Simulation summary

At the r2SCAN level, ZrTiMo2Si4 (Pmm2) shows a lattice constant a of 3.043 Å, a lattice constant b of 7.856 Å, a lattice constant c of 5.279 Å, a density of 5.833 g/cm³, a mean distance to the nearest neighbour of 2.572 Å and a shortest distance from Mo to its first shell of neighbours of 2.501 Å.

According to BLYP, Cs2LiLaI6 (Fm-3m) has a computed band gap of 2.6 eV.

According to revPBE, Ca2RuNbO6 (I4/m) has a net moment of 0.1 μB/atom.

At the PBEsol level, YIn2BN4 (I4/mmm) shows a volume of 12 Å³/atom.

At the PBEsol level, cadmium selenide (CdSe) (Fm-3m) (+3.6% uniaxial strain along [111]) (remark: without LO-TO splitting) shows a top optical phonon of 105 cm-1. As measured, unstrained CdSe (phase not stated) has a zone-centre TO phonon of 20.9 meV (mode labelled Gamma15).

According to CHGNet 0.3.0 (machine-learned potential), SrCaVO4 (I4mm) (+4.5% shear strain between [110] and [001]) has an energy relative to the unstrained cell of 3.422 meV/atom and a shear stress of 1.921 GPa.

At the PET-MAD-S 1.6 (machine-learned potential) level, Sn2SiGe3 (P3m1) (-1% biaxial strain in the (0001) plane) shows an energy relative to the unstrained cell of 1.982 meV/atom and a mean in-plane stress, positive in tension of -1.225 GPa.

At the PBE level, rubidium cadmium fluoride (RbCdF3) (Pm-3m) (-2.25% biaxial strain in the (110) plane, other dimensions held) shows a lowest optical phonon at the zone centre (negative if imaginary) of 59.39 cm⁻¹, a mean electronic relative permittivity of 2.407 and a long-wavelength refractive index (mean over directions) of 1.552.

According to PBE, Mg4CuO5 (R-3m) has a net moment of 0.1 μB/atom.

At the revPBE+D3 level, wurtzite aluminum nitride (-4.5% uniaxial strain along [11-20], other dimensions held) shows a mean electron mass of 0.32 m_e.

At the LDA level, In4PBi3 (Amm2) (+0.5% uniaxial strain along [010]) shows a density of states within about 0.2 eV of the Fermi level of 0.450 states/eV per atom, an energy relative to the unstrained cell of 0.021 meV/atom and a uniaxial stress, positive in tension of 0.069 GPa.

According to MACE-MPA-0 (machine-learned potential), InGaAl2Sb4 (P3m1) (P3m1 order with 40% unlike pairs) has an energy relative to the P3m1 order with 20% unlike pairs of -1.918 meV/atom.